First-principles data

According to PBE, BaCd2P2 (space group P-3m1) has a single-crystal elastic constant C33 of 89.85 GPa, a single-crystal elastic constant C44 of 29.19 GPa, a ν_H of 0.240, a longitudinal sound velocity v_l (polycrystalline) of 4.171 km s⁻¹, a transverse sound velocity v_t of the polycrystalline aggregate of 2.441 km s⁻¹ and a Debye temperature (elastic) of 271.7 K.